{"compound": "bismoclite (bismuth oxychloride)", "system": "+1.5% uniaxial deformation along [110]", "method": "PBE+D3(BJ)", "remark": "without LO-TO splitting", "top zone-centre optical mode [cm⁻¹]": 460}